First-principles data

| Formula | Functional | Result |
|---|---|---|
| O2 on Au(111) at +3% strain, bare | r²SCAN (our DFT code) | O2 dissociation barrier 0.87 eV; O2 dissociative adsorption energy -0.985 eV; work function before O2 arrives 5.25 eV |
| O₂ with 3/4 ML coadsorbed oxygen on an Os(0001)-supported Re monolayer at -3% strain | PET-MAD (a learned potential) | O2 dissociation barrier 0.00 eV; O2 dissociative adsorption energy -7.02 eV |
| O2 on Ag(111), bare | BEEF-vdW (Quantum ESPRESSO, free layers: 2, k points: 12, layers: 4) | O2 dissociation barrier 1 eV; O2 dissociative adsorption energy -0.303 eV; work function before O2 arrives 4.64 eV |
| O₂ on a Rh monolayer on Ru(0001) with 1/4 ML of preadsorbed O | r²SCAN (our DFT code) | O2 dissociation barrier 0.00 eV; O2 dissociative adsorption energy -2.71 eV; work function before O2 arrives 5.45 eV |
| O2 on a monolayer of W on Re(0001) at -3% strain, with oxygen at 3/4 ML | PET-MAD (a learned potential) | O2 dissociation barrier 0.00 eV; O2 dissociative adsorption energy -9.25 eV |
| O₂ on W(110) precovered with 1/2 ML O | the mean of r²SCAN and BEEF-vdW | O2 dissociation barrier 0.00 eV; O2 dissociative adsorption energy -7.08 eV; work function before O2 arrives 5.26 eV |
| O₂ with 1/2 ML coadsorbed oxygen on an Ir(111)-supported Re monolayer at -3.5% strain | r²SCAN (VASP, spin orbit: False) | O2 dissociation barrier 0.25 eV; O2 dissociative adsorption energy -5.64 eV; work function before O2 arrives 5.88 eV |
| O2 on a monolayer of Cu on Ni(111), with oxygen at 1/4 ML | the mean of r²SCAN and BEEF-vdW | O2 dissociation barrier 0.51 eV; O2 dissociative adsorption energy 0.325 eV; work function before O2 arrives 6.19 eV |
| O₂ on (0001)-oriented beryllium strained by +2%, with an oxygen adlayer of 1/2 monolayer | r²SCAN (VASP) | O2 dissociation barrier 0.00 eV; O2 dissociative adsorption energy -12.7 eV; work function before O2 arrives 4.53 eV |
| O₂ on a clean Pd monolayer on Pt(111) | PET-MAD (a learned potential) | O2 dissociation barrier 0.00 eV; O2 dissociative adsorption energy -4.54 eV |
| O2 on Os(0001) at -4% strain, with oxygen at 3/4 ML | PET-MAD (a learned potential) | O2 dissociation barrier 0.00 eV; O2 dissociative adsorption energy -3.91 eV |
| O₂ on a Pd monolayer on Re(0001) with 1/4 ML of preadsorbed O | r²SCAN (VASP) | O2 dissociation barrier 1.1 eV; O2 dissociative adsorption energy -0.0879 eV; work function before O2 arrives 5.99 eV |